| Compound | Space group | Case | Functional | Remark | Work function Φ [eV] |
|---|---|---|---|---|---|
| Co2PtNi2 | - | slab model of the (001) surface, ~8 Å slab cut parallel to {110} of the tetragonal parent structure, with Mn occupying the outermost Co sites | DFT (r2SCAN) | - | 3.5 |
| BaIr2GaSn | P4/nmm, No. 129 | (100) surface, d_slab = 8.9 Å | vdW-DF3-opt1 | - | 3.6 |
| BaRuIrGe2 | I-4m2, No. 119 | (100) surface, d_slab = 17.1 Å | DFT (r2SCAN) | - | 3.8 |
| Co3Al2B2 | Cmmm, No. 65 | (100) surface, d_slab = 4.4 Å | BEEF-vdW | doubtful: the cell's symmetry or starting geometry may have kept it from a lower structure | 4.9 |
| Zr3Co2Cu | P4/mmm | (110) surface, 9.0 Å film | DFT (r2SCAN) | - | 3.8 |
| PbTe2 | I4/mcm, No. 140 | (100) surface, d_slab = 3.4 Å | hybrid DFT (HSE06) | - | 4.9 |
| Zr3Au2In | P4/mmm, No. 123 | (110) surface, d_slab = 8.7 Å | hybrid DFT (HSE06) | - | 3.9 |
| ScNbGe | - | slab model of the (001) surface, thickness t ≈ 7 Å (ordered-cell indices), Sb substitution at the outermost Sc sites | DFT-LDA | - | 4.0 |
| MoNiP | Pnma, No. 62 | (001) surface, d_slab = 10.4 Å | DFT (PBEsol) | - | 4.1 |
| TiTa2NbC4 | P4mm, No. 99 | (110) surface, d_slab = 4.4 Å | BEEF-vdW | doubtful | 3.6 |
| RuCoGaGe | F-43m, No. 216 | (110) surface, d_slab = 8.3 Å | DFT (PBEsol) | - | 4.9 |
| U2PN2 | P-3m1, No. 164 | (10-11) surface, d_slab = 8.7 Å | DFT-LDA | doubtful | 2.7 |
| Cr2Rh5 | - | slab model of the (001) surface, thickness ≈ 10 Å, indexed as {11-23} in the underlying hexagonal cell, Ni substituted for the outermost Rh | DFT (r2SCAN) | doubtful | 4.3 |
| Sc5PtAu4 | P4/mmm, No. 123 | (110) surface, d_slab = 7.1 Å | DFT (PBEsol) | - | 3.6 |
| YbZnSn | - | slab model of the (11-20) surface, t ≈ 9 Å, outermost Sn atoms replaced with Pb | DFT (r2SCAN) | - | 3.8 |
| V7Si | I4/mmm, No. 139 | (100) surface, d_slab = 6.3 Å | DFT-LDA | - | 5.0 |
| Ca2YZn3 | P4/mmm, No. 123 | (110) surface, d_slab = 7.6 Å | hybrid DFT (HSE06) | - | 3.3 |
| NbMo4SSe9 | Cm, No. 8 | 2D sheet, 2 layers thick | HSE12s | doubtful | 5.8 |
| YZnGa3 | I4mm, No. 107 | (100) surface, d_slab = 12.5 Å | N12 | - | 3.7 |
| La2Rh2Bi | - | slab model of the (100) surface, thickness t ≈ 8 Å (ordered-cell indices), Nd substitution at the outermost La sites | DFT (PBEsol) | - | 3.0 |
| InSn2Te3 | P-3m1, No. 164 | (11-20) surface, d_slab = 4.4 Å | DFT (PBEsol) | - | 4.1 |
| Mg2Pd4AuBi | R-3m | (11-20) surface, 9.1 Å film | AM05 | - | 4.1 |
| RuIrCuAl | P4mm, No. 99 | (110) surface, d_slab = 8.1 Å | DFT-LDA | - | 4.9 |
| ZrTa2C3 | C2/c | (010) surface, 4.8 Å film | r2SCAN+rVV10+SOC | - | 3.5 |
| ordered Mg0.5Zn2.5Hf2 | P4/mmm, No. 123 | (110) surface, d_slab = 4.6 Å | optPBE-vdW | - | 4.1 |
| Sc2Ni6Si | - | (0001) film, about 11 Å thick (on the ordered crystal's own axes) | DFT (PBEsol) | - | 4.7 |
| TaWS3Te | Cm, No. 8 | 2D sheet, 1L nanosheet | mBEEF | doubtful | 6.0 |
| ScHfAg | Pnma, No. 62 | (001) surface, d_slab = 6.0 Å | DFT (r2SCAN) | - | 3.7 |
| PtSnV2Se8 | C2/m, No. 12 | 2D sheet, 1L nanosheet | rVV10 | - | 5.5 |
| Ba2CuN2 | I4/mmm, No. 139 | (100) surface, d_slab = 4.0 Å | HSE12s | - | 1.6 |
| TiCuSb | I4/mmm, No. 139 | (001) surface, d_slab = 13.4 Å | DFT (r2SCAN) | - | 3.7 |
| LaZn2In | Pmma, No. 51 | (001) surface, d_slab = 23.0 Å | r2SCAN+SOC | - | 3.5 |